First-principles data

* ZrB2 in P6/mmm, dissolved Rh, rich limits set by the pure elements or spontaneous vacancies, ignoring other compounds: optB86b-vdW on r2SCAN geometries (remark: the same calculation in r2SCAN missed its lab check; may not be converged with the cell's size; this route is in doubt) equilibrium activation energy of diffusion by Zr vacancies, from its most stable site (Zr-rich) 11.65 eV, equilibrium activation energy of diffusion by Zr vacancies, from its most stable site (B-rich) 6.43 eV